Simulation summary

According to r²SCAN-L, lithium tetrasilicate (space group Ccc2) (element: Si) has a mean ²⁹Si shielding derivative d⟨σ⟩/(dV/V) of 0.64 ppm per % and a max. shielding span Ω(²⁹Si) of 92 ppm.